Calculated properties

HfNi4Pt (F-43m) by r²SCAN → average volume per atom 12.6 Å^3/atom
hexagonal Bi1 Cs1 Sr1 (P6₃/mmc) by r²SCAN+rVV10 → calculated density 5.91 g/cc, energy relative to competing phases 75 meV per atom, atomization energy per atom 2.59 eV per atom
rhombohedral Ge1 K1 La3 S3 (R3m) by HSE06 → calculated band gap E_g 0.25 eV
hexagonal Al3 Co1 Si2 Y3 (P6̄2m) by r²SCAN → average volume per atom 18.8 Å^3/atom
cubic sodium ferrate (Fd3̄m) by PBE → average volume per atom 12.9 Å^3/atom
monoclinic Li1 S1 Sb1 Se1 (Cc) by HSE06 → net spin moment 0.00 μB/atom
orthorhombic thallium oxychloride (Pmmn) by rev-vdW-DF2 → calculated density 6.57 g/cc, energy relative to competing phases 9 meV per atom
AlF3 (Pm-3m) by HSE06 → calculated band gap E_g 10.12 eV; vs experimental value: AlF3 (R-3c): band gap 11.0 eV (approximate value)
rhombohedral P1 S1 U2 (R3̄m) by r²SCAN → ΔH_f -1.58 eV per atom
monoclinic Bi1 Cl6 Cs1 (C2/c) by PBE → average volume per atom 35.4 Å^3/atom
cubic cesium hexafluoroaurate (F4̄3m) by r²SCAN → modulus of elasticity in shear 1 GPa, modulus of elasticity 4 GPa
cubic C1 Cd1 Dy3 (Pm3̄m) by r²SCAN+rVV10 (remark: 4f moments left out) → net spin moment 0.20 μB/atom